First-principles data

We ran PBEsol on Si: the Si(001) surface with 4 Cl added and 2 Si removed, structure e7b56e and found that its energy referenced to the starting point is -0.61 eV.